DFT-r2SCAN run on MgNa2Se4Si (space group C2, No. 5), (100) facet finished: surface energy per unit area = 0.34 J m⁻²
DFT-r2SCAN run on As5O12Y3 (space group R3, No. 146), (21-31) facet finished: surface energy per unit area = 0.77 J m⁻²